DFT results

Calculations on t-Hf0.5Zr0.5O2:Sb (P42/nmc) with 12.5% Sb on the cation sublattice and 3.12% charge-compensating V_O on the O sublattice (fully relaxed, single Hf14Zr14Sb4O62 SQS) with HSE06 on r²SCAN+rVV10 geometries (remark: the same calculation in r2SCAN+rVV10 missed its lab check; the tetragonal cell is distorted, and is tetragonal only on average) yield an energy relative to the polar Pca21 phase of -13.3 meV per formula unit.